Simulation summary

formula & symmetry & case & functional & remark & result \\
\hline
Rh$_{3}$Ir & - & (111) thin film, about 11 Å thick, with antimony in place of the outermost iridium & DFT-PBEsol & - & vacuum work function 4.79 eV \\
CaSrNI & P6$_{3}$mc, hexagonal & S$_{I}$, sublattice concentration 1/8 & DFT-PBEsol & doubtful: the moment doesn't fit the electron count, so bands are partly filled on this k-mesh & cell spin magnetic moment 0.896 Bohr magnetons; largest local spin magnetic moment μ$_{spin}$ 0.262 Bohr magnetons \\
La4MnOSe6 & P63mc & - & HSEsol & - & calculated width of the largest electronic gap close to E$_{F}$ 2.495 eV; calculated energy gap between occupied and unoccupied states 2.495 eV; largest local spin magnetic moment μ$_{spin}$ 4.444 Bohr magnetons \\
Bi$_{3}$Sn$_{2}$Au$_{4}$ (001) surface & C2/m, monoclinic & 8.1 Å thick & DFT-PBEsol & - & surface energy γ 0.41 J/m^2 \\
Ge15Si & Fmm2 & neutral Ge vacancy (site 3 of 5), 32-atom cell, Ge-rich & DFT-r2SCAN & doubtful & defect formation enthalpy ΔH$_{f}$ 2.95 eV \\
ZnAuMgBa & R3m, rhombohedral & Mg$_{Au}^{0}$, 32 atoms/cell & r2SCAN-L & - & density of states within about 0.4 eV of the Fermi energy 0.629 states/eV per atom \\
Rh$_{8}$La$_{3}$Sr & R3m, rhombohedral & V$_{La}^{0}$ (next to 1 La, 12 Rh and 3 Sr), 36-atom simulation cell, with respect to the elemental phases & optB88-vdW & doubtful: it includes the strain energy of another functional's geometry & defect formation enthalpy ΔH$_{f}$ 3.02 eV \\
Nb$_{5}$Te$_{4}$ & I4/m, tetragonal & Zn$_{Nb}$ (12-fold site), sublattice concentration 1/25 & DFT-PBEsol & doubtful: it relaxed to a cell whose proportions differ from the given one's by over 8% & density of states within about 0.4 eV of the Fermi energy 0.650 states/eV per atom \\
ZnCr$_{4}$V$_{5}$ (101) surface & P4/mmm, tetragonal & 11.4 Å thick & DFT-HSE06 & - & density of states within about 0.2 eV of the Fermi energy 0.611 states/eV per atom \\
Al$_{6}$Ti (100) surface & C2/m, monoclinic & 4.7 Å thick & EAM (force field) & - & surface energy γ 0.95 J/m^2 \\
delafossite CuGaO2 & R-3m & Zr substituting for Cu, 14.3% Zr & DFT-r2SCAN & doubtful: the moment doesn't fit the electron count, so bands are partly filled on this k-mesh & cell spin magnetic moment 2.544 Bohr magnetons; largest local spin magnetic moment μ$_{spin}$ 0.576 Bohr magnetons \\
Sn$_{3}$InAg & C2/m, monoclinic & - & DFT-r2SCAN & - & volume 26.3 Å^3/atom \\